DFT results

We ran DFT-PBEsol on a silicon dopant on a zinc site (Si$_\text{Zn}$) (6-fold site) in ordered inverse spinel dizinc titanate (1/8 substitution) and found that its total spin magnetic moment of the cell is 1.996 μ_B and its highest spin moment of any atom is 0.520 μ_B.
When ordered Sc$_{3}$Te$_{0.5}$Se$_{0.5}$ in #38 is calculated with SevenNet-l3i5 (machine-learned potential), the isotropic aggregate V$_{S}$ is 2.143 km s⁻¹ and the Debye characteristic temperature from elastic data is 252.5 K.
We ran r²SCAN+SOC on TiAgAl$_{2}$ intermetallic in #119 and found that its electronic density of states near the Fermi level (within about 0.4 eV) is 0.747 states/eV per atom.
We ran MACE-MPA-0 (machine-learned potential) on TaMnNiRh$_{5}$ intermetallic in #47 and found that its formation energy is -0.3 eV atom⁻¹.
When a (001) slab of potassium mercury selenide KHgSe (about 7 Å thick, orientation given in the ordered crystal's axes, with cesium in place of the outermost potassium) is calculated with DFT-PBEsol, the mean nearest-neighbour distance is 2.959 Å, the thickness d from the bottommost to the topmost atom is 5.157 Å and the nearest-neighbor distance between a substituted site and the rest of the film is 3.372 Å.
When tungstia (WO$_{3}$) in #167 is calculated with DFT-PBEsol, the E$_{onset}$ (α = 10 μm⁻¹) is 1.673 eV, the reflectivity R(λ = 589 nm) is 36.94 %, the RI at 589 nm is 3.449, the extinction coefficient at 589 nm is 1.443, the RI at 193 nm is 0.854 and the extinction coefficient at 193 nm is 0.948. In experiments on WO3 (P21/c), the refractive index is 2.3.
We ran DFT-HSE06 on CuZr$_{4}$Se$_{4}$S$_{4}$ in #119 and found that its electronic density of states near the Fermi level (within about 0.4 eV) is 0.267 states/eV per atom.
When Ca substituting for Sr in Sr2HfAlO6 in Fm-3m (1 in 8) is calculated with DFT-HSE06, the electronic density of states near the Fermi level (within about 0.4 eV) is 0.371 states/eV per atom.
We ran DFT-r2SCAN on a neutral francium vacancy (V$_\text{Fr}$) in PbFrCO$_{3}$F in #187 (28-atom simulation cell) and found that its average outward displacement of the defect's nearest neighbors is 0.014 Å and its largest host-atom relaxation distance is 0.257 Å.
We ran DFT-r2SCAN on the palladium indium antimonide Pd$_{14}$InSb in #123 and found that its length of lattice vector a is 5.660 Å and its cell parameter along the c axis is 7.722 Å.
We ran DFT-HSE06 on a titanium dopant on a zirconium site (Ti$_\text{Zr}$) in Zr$_{2}$PdNi$_{3}$In$_{2}$ intermetallic in #115 (1/8 substitution) and found that its electronic density of states near the Fermi level (within about 0.4 eV) is 0.520 states/eV per atom.
When the titanium aluminum vanadium carbide TiAlV$_{2}$C$_{4}$ in #12 is calculated with DFT-PBEsol (remark: without LO-TO splitting), the highest optical phonon frequency at Γ is 756 cm-1.
We ran PET-OMat-S (machine-learned potential) on a neutral silver vacancy (V$_\text{Ag}$) (site 3 of 3) in barium silver bismuth antimonide Ba$_{2}$Ag$_{4}$Bi$_{3}$Sb in #115 (30 atoms per supercell, pure elements as reference) and found that its formation energy is 0.2 eV.
We ran SOGGA on the (10-10) surface of NbV5 in P-3m1 (11.1 Å film) and found that its E$_{vac}$ − E$_{F}$ is 3.8 eV.
When a hafnium dopant on a niobium site (Hf$_\text{Nb}$) (8-fold site) in Nb$_{5}$W$_{4}$ intermetallic in #139 (1/15 substitution) is calculated with DFT-PBEsol, the electronic density of states near the Fermi level (within about 0.4 eV) is 0.814 states/eV per atom.
We ran HSE12+SOC on a (110)-oriented surface of LaAgInGa intermetallic in #216 (film thickness 12.6 Å) (remark: doubtful: it includes the strain energy of another functional's geometry) and found that its surface energy is 0.7 J/m^2.
We ran PBEsol+DMFT on a chlorine dopant on a carbon site (Cl$_\text{C}$) (site 1 of 2) in Ti$_{8}$C$_{4}$N$_{3}$O in #166 (1/8 substitution) and found that its long-time d-shell moment in the paramagnet (maximum over sites) is 0.088 μ_B and its maximum equal-time d-shell moment is 1.515 μ_B.
We ran HSE06+D3(BJ) on Hf4ZrS4Se6 in Cm (remark: doubtful: it includes the strain energy of another functional's geometry) and found that its formation energy is -1.7 eV atom⁻¹.
We ran DFT-r2SCAN on neutral boron on the platinum site (B$_\text{Pt}$) in Ni$_{6}$Pt$_{2}$LaCaB$_{2}$ in #191 (36-atom simulation cell) and found that its electronic density of states near the Fermi level (within about 0.4 eV) is 0.417 states/eV per atom.
We ran DFT-PBEsol on a (110)-oriented surface of Zr$_{3}$Pd$_{5}$ intermetallic in #123 (film thickness 4.9 Å) and found that its surface energy is 1.6 J/m^2.
We ran DFT-HSE06 on FrVTe2 in C2/c and found that its highest spin moment of any atom is 2.149 μ_B.
When a chlorine dopant on an oxygen site (Cl$_\text{O}$) (site 3 of 3) in NbCsP$_{2}$O$_{8}$ in #12 (1/24 substitution) is calculated with DFT-r2SCAN, the total spin magnetic moment of the cell is 1 μ_B and the highest spin moment of any atom is 0.493 μ_B.
When Zn$_{6}$SSe$_{2}$Te$_{3}$ in #156 is calculated with MACE-MPA-0 (machine-learned potential), the elastic constant C$_{44}$ is 18.48 GPa and the VRH Poisson's ratio is 0.306.
When Hf$_{3}$Co$_{2}$Cu$_{3}$ intermetallic in #189 is calculated with r²SCAN+rVV10, the electronic density of states near the Fermi level (within about 0.4 eV) is 0.699 states/eV per atom.
We ran DFT-r2SCAN on Au$_{3}$Cu$_{5}$Sn$_{8}$ intermetallic in #164 and found that its length of lattice vector a is 4.226 Å and its cell parameter along the c axis is 20.82 Å.
When a gold dopant on a platinum site (Au$_\text{Pt}$) in YbPt$_{2}$ intermetallic in #227 (1/16 substitution) is calculated with HSEsol (remark: doubtful), the electronic density of states near the Fermi level (within about 0.4 eV) is 0.550 states/eV per atom.
We ran SCAN+rVV10 on a palladium dopant on a platinum site (Pd$_\text{Pt}$) (next to 10 Pt and 2 Ru) in RuPt$_{8}$ intermetallic in #139 (1/24 substitution) and found that its electronic density of states near the Fermi level (within about 0.4 eV) is 1.436 states/eV per atom.
We ran DFT-r2SCAN on a (001)-oriented surface of TaIr intermetallic in #51 (film thickness 14.4 Å) and found that its surface energy is 2.6 J/m^2.
We ran DFT-PBEsol on an iron dopant on a cobalt site (Fe$_\text{Co}$) in double perovskite CoSr$_{2}$TeO$_{6}$ (1/4 substitution) and found that its total spin magnetic moment of the cell is 13.07 μ_B and its highest spin moment of any atom is 3.629 μ_B.
When a (110)-oriented surface of strontium tin oxide (SrSnO$_{3}$) in #63 (film thickness 9.2 Å) is calculated with r²SCAN+D3(BJ), the electron affinity is 2.9 eV.
We ran BEEF-vdW on Ni13Cu3 in Amm2 and found that its electronic density of states near the Fermi level (within about 0.4 eV) is 1.375 states/eV per atom, its spin polarization near the Fermi level is -59.41 % and its highest spin moment of any atom is 0.582 μ_B.
We ran DFT-PBEsol on Cd substituting for Al (next to 8 Al, 2 Cu and 2 Ti) in TiAgCuAl9 in P4mm (1 in 36) and found that its substitutional energy is 0.4 eV.